{"compound": "W", "space_group": "Im-3m", "system": "Ga on W's site at the 1/2⟨111⟩ screw dislocation, Burgers vector 1/2⟨111⟩, line along ⟨111⟩, one defect per 8.2 Å of line", "method": "r2SCAN on PBEsol geometries", "remark": "this method missed its lab check", "E_b to the dislocation, positive if attractive [eV]": 0.78}